Computed values

We ran r2SCAN+rVV10 on the reaction PhPO3H2 → C6H6O3P* + H* (by O-H scission; PhPO3H2 = phenylphosphonic acid) on bare W(110) surface (1.13 nm² cell) and found that its Bader charge of the reacting W atom at the transition state is 0.05 e, its Bader charge of the reacting O atom at the transition state is -1.42 e and its Bader charge of the reacting H atom at the transition state is 0.29 e.